{"compound": "Co2InAsP", "space_group": "#42", "system": "in the unit cell of MgCo2AsP", "method": "DFT-PBEsol", "density of states within about 0.2 eV of the Fermi level [states/eV per atom]": 0.701}
{"compound": "SnTiS2Se2", "space_group": "#8", "method": "rVV10", "density of states within about 0.2 eV of the Fermi level [states/eV per atom]": 0.237}
{"compound": "S", "space_group": "I4/mmm", "method": "optPBE-vdW", "density of states within about 0.2 eV of the Fermi level [states/eV per atom]": 0.359, "mean Fermi velocity [10⁵ m/s]": 8.116}
{"compound": "FeH3", "space_group": "#221", "method": "rMS-RPBEl", "density of states within about 0.2 eV of the Fermi level [states/eV per atom]": 0.438, "mean Fermi velocity [10⁵ m/s]": 3.649, "spin polarisation near the Fermi level [%]": -75.61, "largest spin moment on one atom [μB]": 0.676}
{"compound": "InFeMn6O2", "space_group": "#225", "method": "MS-B86bl", "density of states within about 0.2 eV of the Fermi level [states/eV per atom]": 0.475, "spin polarisation near the Fermi level [%]": 12.82, "largest spin moment on one atom [μB]": 3.293}
{"compound": "InNb2Ti", "space_group": "#131", "method": "AM05", "density of states within about 0.2 eV of the Fermi level [states/eV per atom]": 1.456}
{"compound": "PdPtSi2", "space_group": "P4mm", "system": "+0.5% uniaxial strain along [100]", "method": "HSE03", "density of states within about 0.2 eV of the Fermi level [states/eV per atom]": 0.148, "energy relative to the unstrained cell [meV/atom]": 0.005, "uniaxial stress, positive in tension [GPa]": 0.199}
{"compound": "TaSrO3", "space_group": "#221", "system": "in the unit cell of SrVO3", "method": "DFT-PBEsol", "density of states within about 0.2 eV of the Fermi level [states/eV per atom]": 0.181}
{"compound": "alpha-SnO", "space_group": "#129", "system": "-2.4% uniaxial strain parallel to [110]", "method": "r2SCAN+D3(BJ)", "density of states within about 0.2 eV of the Fermi level [states/eV per atom]": 0.039, "energy relative to the unstrained cell [meV/atom]": 6.161, "uniaxial stress, positive in tension [GPa]": -4.748}
{"compound": "InAuSTe", "space_group": "#160", "method": "optB88-vdW", "density of states within about 0.2 eV of the Fermi level [states/eV per atom]": 0.385, "elastic constant C11 [GPa]": 62.60, "elastic constant C12 [GPa]": 53.31, "elastic constant C13 [GPa]": 41.82, "elastic constant C33 [GPa]": 59.22, "elastic constant C44 [GPa]": -1.33}
{"compound": "MnAg3", "space_group": "I4/mmm", "system": "on the lattice of MnPd3", "method": "hybrid DFT (HSE06)", "density of states within about 0.2 eV of the Fermi level [states/eV per atom]": 0.255, "spin polarisation near the Fermi level [%]": -20.61, "largest spin moment on one atom [μB]": 4.450}
{"compound": "Sn5Pd4Co", "space_group": "#123", "method": "MS-B86bl", "density of states within about 0.2 eV of the Fermi level [states/eV per atom]": 0.521}
{"compound": "InPt6Ni", "space_group": "#123", "system": "under biaxial strain of +2% in the (100) plane", "method": "DFT (LDA)", "density of states within about 0.2 eV of the Fermi level [states/eV per atom]": 1.293}
{"compound": "Ir3Fe", "space_group": "#194", "method": "HISS", "remark": "not the ground state", "density of states within about 0.2 eV of the Fermi level [states/eV per atom]": 0.492, "spin polarisation near the Fermi level [%]": 3.29, "largest spin moment on one atom [μB]": 3.668}
{"compound": "SrPd2CdAl", "space_group": "I-4m2", "method": "DFT (LDA)", "density of states within about 0.2 eV of the Fermi level [states/eV per atom]": 0.424}
{"compound": "Zn3AuSr4", "space_group": "#25", "system": "under biaxial strain of -3% in the (001) plane", "method": "DFT (r2SCAN)", "density of states within about 0.2 eV of the Fermi level [states/eV per atom]": 0.721, "mean in-plane stress, positive in tension [GPa]": -1.196}